Calculated properties

intermetallic GdThBi$_{2}$ [R$\bar{3}$m]
functional: DFT (r2SCAN)
maximum on-site magnetic moment: 7.11 μB
magnetic polarization J: 0.00 T
absolute DOS spin polarization at E$_{F}$: 0.00 %
energy by which FM order is favored over the best competing order: -5 meV per magnetic atom

Cs$_{2}$AgVS$_{4}$ (cesium silver vanadium sulfide) [Fddd], (001) surface plane
functional: DFT (r2SCAN)
VBM depth below vacuum: 4.44 eV

Hf3MoC4 [R-3m]
functional: DFT (r2SCAN)
calculated energy band gap: 0.00 eV

Na$_{24}$Er$_{7}$BiBr$_{48}$ (sodium erbium bismuth bromide) [P$\bar{1}$]
functional: a fit to the RPA's screening (on r²SCAN's bands)
range-separation parameter μ: 1.18 Å⁻¹

K$_{2}$As (potassium arsenide) [R$\bar{3}$m], (0001) surface plane
functional: r²SCAN+rVV10
surface formation energy: 0.26 J/m^2

Hf$_{2}$ZrInN (hafnium zirconium indium nitride) [Cmcm], point defect He$_{i}$
functional: DFT (r2SCAN)
ΔM$_{tot}$ of the cell on adding one He atom: 0.00 μB

CuZn$_{2}$GaTe$_{4}$ (copper zinc gallium telluride) [I$\bar{4}$2m]
functional: an optimally tuned hybrid (PBE-based)
tuned short-range Fock exchange fraction α: 29.8 %
Wannier function spread (tuning orbital): 7.31 Å²

RbCrV2O7 [P2/c]
functional: r²SCAN+rVV10
remark: the magnetic order is undecided
total magnetic moment per atom: 0.27 μ_B/atom

LiTiVO$_{4}$ (lithium titanium vanadium oxide) [Imma], (001) surface plane
functional: r²SCAN+U+rVV10
surface formation energy: 1.29 J/m^2

AgKTeS$_{3}$ [P2$_{1}$/c]
functional: r²SCAN+rVV10
enthalpy of formation: -0.49 eV atom⁻¹

ZrFe$_{5}$Si$_{3}$ (zirconium iron silicide) [P4/mmm], double counting: fixed, kelvin: 600
functional: r²SCAN+DMFT at 600 K with a fixed double counting
share of the density of states projected onto magnetic ions at the poorer gap edge in dynamical mean-field theory (0 if there is no gap or a wide band sets it): 0.00 %

Sc$_{6}$As$_{5}$Te [C2/m]
functional: r²SCAN+rVV10
modulus of elasticity in shear: 61 GPa
E: 150 GPa